Formula & Space group & Case & Theory & Remark & Result \\
\hline
Hf2Sb (hafnium antimonide) & I4/mmm, tetragonal & (001) facet, 18.9 Å film & DFT (PBEsol) & - & DOS near E_F (about ±0.2 eV) 1.099 states/eV per atom \\
SnSi5 (tin silicide) & Cmc21, orthorhombic & neutral antisite silicon on the tin sublattice, 36-atom cell & DFT-LDA & - & DOS near E_F (about ±0.4 eV) 0.062 states/eV per atom \\
MnFeIr2Co2Ga2 & P-4m2 & - & DFT (PBEsol) & - & DOS near E_F (about ±0.4 eV) 0.486 states/eV per atom; spin polarisation in the vicinity of the Fermi level 28.05 %; max. atomic spin moment m_s 3.132 μB \\
Au-Ag-Sn compound AuAg12Sn3 & Amm2, orthorhombic & neutral antisite tin on the silver sublattice (site 1 of 7), 32-atom cell, from the pure elements & r2SCAN meta-GGA & - & formation enthalpy 0.44 eV \\
Ni-Cu-Zn compound Ni4Cu3Zn & I4/mmm, tetragonal & (100) facet, 4.0 Å film & DFT (PBEsol) & - & calculated band-gap energy 0.00 eV \\
Al-Cu compound Al2Cu & P21/m, monoclinic & (010) facet, 8.4 Å film & DFT (PBEsol) & - & surface energy γ 1.16 J m⁻² \\
A15 V3Pt & - & substitutional aluminum on the platinum site, 25% Al & r2SCAN meta-GGA & - & a-axis length 4.777 Å; average distance from the impurity site to the 12 nearest atoms 2.640 Å; volumetric strain based on volume per atom -0.385 % \\
HgMgTe2 (mercury magnesium telluride) & R3m, rhombohedral & (11-20) facet, 6.9 Å film & r2SCAN meta-GGA & - & electron affinity 3.88 eV \\
Pd-Au-Sn compound Pd8AuSn2 & Immm, orthorhombic & (001) facet, 12.0 Å film & HSE06 hybrid DFT & - & workfunction 4.77 eV \\
YRhP (yttrium rhodium phosphide) & I41md, tetragonal & - & HSE06 hybrid DFT & - & DOS near E_F (about ±0.4 eV) 0.362 states/eV per atom \\
LiCrSe2 (lithium chromium selenide) & R-3m, rhombohedral & (11-20) facet, 14.6 Å film & PBEsol+U+SOC & - & net magnetization 0.75 Bohr magnetons per atom \\
Ca2Au4SO7 & C2, monoclinic & far pair & HISS & doubtful: it includes the strain energy of another functional's geometry & defect–defect interaction energy (negative if attractive) 0.028 eV \\
Sn3Ge2Si & I-4m2, tetragonal & - & HSEsol & - & calculated band-gap energy 0.25 eV \\
MgCd2Zn5O8 (magnesium cadmium zinc oxide) & Pm, monoclinic & - & r2SCAN meta-GGA & - & average distance from Mg to its 4 nearest neighbors 1.953 Å; average distance from Cd to its 4 nearest neighbors 2.180 Å \\
Sr-Y-Ag-In compound SrYAgIn & I-4m2, tetragonal & - & HSE06 hybrid DFT & - & DOS near E_F (about ±0.4 eV) 0.497 states/eV per atom \\
In3GaAs3Sb & Pmm2, orthorhombic & substitutional silicon on the arsenic site (next to 2 Ga and 2 In), 1 in 12 & DFT-LDA & - & calculated gap between the highest occupied and lowest unoccupied levels 0.000 eV \\